Computed values

[harmonic transition-state theory on RPBE//rev-vdW-DF2] reaction Rh(CH2CHCHCH2)(Cp)* → Rh(CH2CHCCH2)(Cp)* + H* on Rh(211) precovered with 7.3 CO per nm², surface cell area 1.78 nm² (remark: may be too fast, as any rise to the separated fragments isn't counted): log10 of the forward rate constant in s⁻¹ (200 °C) = 6.3, log10 of the forward rate constant in s⁻¹ (300 °C) = 7.4, log10 of the forward rate constant in s⁻¹ (400 °C) = 8.3, log10 of the reaction probability per collision from the gas (300 °C, if the layer doesn't block it) = -11.2
[r²SCAN] diamond-cubic Ge (Fd-3m), N on Ge's site next to N on Ge's site, at the measured lattice, charge 0, D3d symmetry, local vibrational mode: the 3rd highest of 3 (remark: a nearby empty level may soften the modes too much; the cell may be too small): isotope shift of the harmonic wavenumber (¹⁵N in place of ¹⁴N at both of the defect's N) = -4.5 cm-1
[PBE0-D3(BJ)/SMD//B3LYP-D4] H2O + Ge(OH)3(NHGeF3) → Ge(OH)3(NH2) + GeF3(OH) (in water), 1 M in pure H2O, no dissociation, no explicit solvent waters (remark: checked against only a few measurements): Gibbs energy of reaction at 25 °C = -5.9 kJ/mol
[DD-PBE0 on HSE06 geometries] beta-silicon nitride, P–Hf defect pair (P_Si–Hf_Si), charge 0, spin 1/2, about C1 symmetry, nucleus: N with 3 Si at 1.73 to 1.76 Å, 3.17 Å from the atom with the most spin (remark: this charge is never the stable one): isotropic ¹⁴N hyperfine coupling a = 38.4 MHz, axial ¹⁴N hyperfine coupling b (A∥ = a + 2b) = 2.17 MHz, quadrupole coupling eQVzz/h of ¹⁴N = -2.07 MHz, net spin on the atom (in its Voronoi cell) = 0.071 electrons
[PBEsol ΔSCF on HSE06 geometries] SiO2 on Si0.75Ge0.25(001) strained to Si, O atom (bonded to 2 Si at 1.62 to 1.71 Å with an angle of 167°; 3.8 Å from the defect's centre; 0.1 Å into the amorphous SiO2 from the interface) at a Si vacancy (charge -1; spin moment 1 μB; 3.4 Å into the Si0.75Ge0.25 from the interface) in a stack (remark: atoms' shifts narrowly missed their lab check; one small model of the interface; the alloy is an ordered stand-in; the mean of any spin-split line; atoms move off their sites; a bond of the stack has broken; the defect has rebonded away from its first site): core-level O 1s binding-energy shift (relative to the mean line inside the amorphous SiO2 without the defect) = -1.73 eV
[HSE06 on r²SCAN geometries] amorphous 1:4:1 indium-gallium-zinc oxide, O atom (bonded to 3 Ga; 1.62 Å from the defect) at interstitial H (charge -1; as a hydroxyl; nearest metals Zn at 2.4 Å, Ga at 2.4 Å, Ga at 2.4 Å, Ga at 2.5 Å and Ga at 2.7 Å) (remark: such values missed their lab check; a learned potential made the glass; metals trap two of the electrons, and in HSE06 such forms are almost never as stable as charge +1; includes a lasting rearrangement of the glass): quadrupole coupling C_Q of ¹⁷O = 5.34 MHz
[PBEsol on rescaled r²SCAN geometries] palladium monosilicide (PdSi) (#62), free-standing (100) nanofilm (thickness 1.68 nm), slab of 24 atomic planes cleaved to leave Si 0.97 Å above the underlying Pd plane on each face, conduction along [001] at 300 K (remark: not checked against measurements): ballistic conductance per width (Fermi level shifted by -0.2 eV) = 7.37 G₀/nm, ballistic conductance per width (Fermi level shifted by -0.1 eV) = 8.30 G₀/nm, ballistic conductance per width (Fermi level shifted by +0.1 eV) = 6.90 G₀/nm, ballistic conductance per width (Fermi level shifted by +0.2 eV) = 6.35 G₀/nm
[optB86b-vdW] bilayer of GaSe-type Ga2SSe (Se-Ga-Ga-S from the bottom) on ZrS2 in AbC CbbC stacking, bottom-up stacking notation, uppercase anions, strained into a commensurate 1×1 cell (remark: not checked against measurements; sensitive to the choice of valence shells): energy relative to AbC AccA stacking = 69.15 meV per unit cell, interlayer spacing between the facing atomic planes = 3.604 Å
[PBEsol] anatase polymorph of TiO2 with 1 Be and 1 W incorporated substitutionally at Ti sites for every 16 formula units, lowest-energy config. found, stress σ = 0, s.g. P1, ideal anatase axes a ≤ b (remark: not checked against measurements): lattice constant a = 3.768 Å, lattice constant b = 3.798 Å, lattice constant c = 9.496 Å, volume per formula unit = 33.96 Å³, largest deviation of a cell angle from 90° = 0.7 degrees
[r²SCAN] interstitial-type O defect near the boundary of non-crystalline HfO2 on non-crystalline InGa3Zn2O8, distance to interface 2 = 4.1 Å, in a-HfO2, local coordination 2 Hf + 1 O at q = 0, 5 Hf at q = -2 (remark: one site in one model; a metastable level in HSE06; not converged with the cell's size; its depth differs with its charge; the same calculation in HSE06 missed its lab check): transition level above valence band of amorphous InGa3Zn2O8 (-1/-2) = 0.61 eV
[transition-state theory on HSE06-D3(BJ)//r²SCAN+rVV10] amorphous SiO2 with 4.1 F per nm², etch step (*O)2SiF2 + ClF3(g) → (*O)SiF3 + *OClF2 (ClF3 breaking the Si-O back bond; once the site has reacted with 1 HF), at the Si that starts bonded to F at 1.56, F at 1.57, O at 1.60 and O at 1.60 Å, whose 1.60 Å bond breaks, 1.45 nm² cell (remark: r2SCAN+rVV10 missed its lab check on barriers; a lower path may exist; one patch of a glass that a learned potential made; one site of one small amorphous model; the surface is metastable, as it has a lower form): log10 of the rate of crossing the barrier in s⁻¹ (from the gas at 1 Torr, per free site, 25 °C) = -9.3, log10 of the rate of crossing the barrier in s⁻¹ (from the gas at 1 Torr, per free site, 250 °C) = -5.2, log10 of the rate of crossing the barrier in s⁻¹ (from the gas at 1 Torr, per free site, 600 °C) = -2.8, log10 of the rate constant of crossing the barrier in s⁻¹ (from the adsorbed state, 25 °C) = -1.7, log10 of the rate constant of crossing the barrier in s⁻¹ (from the adsorbed state, 250 °C) = 3.9, log10 of the rate constant of crossing the barrier in s⁻¹ (from the adsorbed state, 600 °C) = 6.8
[r²SCAN] amorphous In2O3, In atom (bonded to 6 O; 3.79 Å from the defect) at an O vacancy holding one H (charge +1; as H on metal; the missing O was bonded to 4 In; nearest metals In at 2.1 Å, In at 2.1 Å, In at 2.4 Å, In at 2.5 Å and In at 3.5 Å) (remark: such values missed their lab check, which had only other elements; a learned potential made the glass): quadrupole coupling C_Q of ¹¹⁵In = 171 MHz, field-gradient asymmetry η = 0.15